DFT results

ZrS2/MoTeS bilayer by r2SCAN+rVV10 with HSE06 band edges (remark: this method failed a lab check: barrier for holes) => valence band offset E_v(MoTeS) − E_v(ZrS2) 0.734 eV
fcc Ag (111) on top of monoclinic Sr2B2O5 (001) by r2SCAN+rVV10 (remark: this method failed a lab check: work of separation) => ideal work of separation 0.615 J/m²
Fm-3m Rh(111) on P-1 In4Sn3O12(001) by r2SCAN+rVV10 => shortest nearest-neighbour distance across the interface 2.02 angstrom, interfacial dipole energy -0.194 eV
olivine-type BeAl2O4 (010) on top of hexagonal BeO (11-20), fit 2 by r2SCAN+rVV10 => ideal work of separation 1.42 J/m², shortest nearest-neighbour distance across the interface 1.63 angstrom, interfacial dipole energy -0.357 eV